Q: What does LAK on r2SCAN geometries give for an O atom (bonded to 3 In and 1 Ga; 3.33 Å from the defect) at an O vacancy holding one H (charge -1; as H on metal; the missing O was bonded to 2 In and 2 Ga; nearest metals In at 2.0 Å, In at 2.3 Å, Ga at 2.3 Å, Ga at 2.3 Å and In at 2.9 Å) in In-Ga-Zn oxide (amorphous, 3:2:1 metal atomic ratio) (remark: such values missed their lab check; a learned potential made the glass; it may ionize in a larger cell; metals trap two of the electrons, and in HSE06 such forms are almost never as stable as charge +1)?
A: The C_Q (e²qQ/h) of ¹⁷O is 1.19 MHz.

Task: estimate the r2SCAN on HSE06 geometries result for Ni on Hf's site in monoclinic HfO2 (P21/c) (charge 0, spin 1, about C1 symmetry, nucleus: Hf with 7 O at 2.03 to 2.21 Å, 4.11 Å from the atom with the most spin) (remark: hardly checked against measurements for such a metal; the ground state is unsure; the isotropic part lacks core polarization).
Answer: ¹⁷⁷Hf Fermi contact hyperfine interaction -8.00 MHz and ¹⁷⁷Hf anisotropic hyperfine parameter b (A∥ = a + 2b) -0.21 MHz

Task: estimate the PBE0-D3(BJ)/SMD//B3LYP-D4 result for the Si wet-etch reaction in which two HF molecules cleave the Si-Si bond of the model cluster Si(SiH3)(OH)2-SiH3 in water (3 more waters included explicitly, 1 mol dm⁻³ etchant with its components already associated, proceeds associatively, not by the lowest path found) (remark: this method missed its lab check).
Answer: Δ‡G at 25 °C (greatest increase from the reactants or any preceding local minimum) 81.1 kJ mol⁻¹

Task: estimate the HSE06 ΔSCF on r2SCAN+rVV10 geometries result for a C atom (in C2H6N; bonded to 3 H and N; C-N 1.47 Å; one of 2 alike) of reacted Sn(NMe2)4 (split into C4H12N2Sn (with no bond to the surface), C2H6N (on Si) and C3H9N (with CH3 from the slab, with no bond to the surface)) on α-cristobalite SiO2(101) surface with 2.4 OSi(CH3)3 and 2.4 OH groups per nm² (surface coverage 0.61 nm⁻²) (remark: not checked against measurements; one of several forms of this termination; other products may be lower).
Answer: C 1s core-level shift relative to C bonded to 3 H and N in gas-phase Sn(NMe2)4 -1.33 eV

Q: What does PBEsol give for perovskite (SrTiO3)_4 containing 1 substitutional Hf at Ti positions (film orientation: (001), biaxial strain: +3%, SG: P2, axes: pseudocubic, a ≤ b) (remark: not checked against measurements; for one orientation of the dopants; its symmetry isn't settled)?
A: The cell parameter a is 4.060 angstrom, the lattice constant b is 4.060 angstrom, the unit-cell dimension c is 3.851 angstrom, the formula-unit volume is 63.47 Å^3, the average inter-octahedral bond angle at the shared anions is 164.2 ° and the largest cell-angle deviation Δθ_max from 90° is 0.1 °.

Q: What does LDA give for 3-layer MoS2 with AbA BcB CbC stacking (bottom-up stacking notation, uppercase anions) (remark: not checked against measurements)?
A: The unit-cell parameter frozen at the single-layer value is 3.120 angstrom, the electrostatic potential offset between vacuum plateaus (top minus bottom) is -83.8 mV and the out-of-plane 2D polarization (positive upward) is -0.742 pC/m.

Q: What does transition-state theory on r2SCAN+rVV10 (no better than guessing on published processes) give for the initial uptake of tricarbonyl(trimethylenemethane)ruthenium after the inhibitor acetic acid (100 Pa; a full layer wherever it stays) on adsorbate-free Ru(0001) versus β-phase Si3N4(0001) with coverages of 6.0 OH nm⁻² and 6.0 NH nm⁻² (p_precursor = 10 Pa) (remark: this method missed its lab check on sticking probabilities; first steps on ideal surfaces, not a film's selectivity; the limits are for a further step that takes 1 s or no time; the slab has a lower form; this approach missed its lab check on selectivity; uptake on Ru(0001) is rough; uptake on hydroxylated Si3N4 may be too low)?
A: The lower limit of lg of the ratio of uptake rates, Ru(0001) over hydroxylated Si3N4, at 350 °C is -9.9 and the upper limit of log10(uptake rate on Ru(0001) / uptake rate on hydroxylated Si3N4) at 350 °C is -7.5.

Q: What does HSE06 (partly with r2SCAN force constants) + T-matrix and Boltzmann transport give for Si on P's site in zinc-blende InP (F-43m) (charge -1, no free-carrier scattering, 1e20 defects/cm³) (remark: the same calculation in r2SCAN missed its lab check on dopants that give free carriers; the change in the bonds probably reaches beyond the atoms calculated)?
A: The κ_L (300 K, defect mass perturbation only) is 71.6 W m-1 K-1.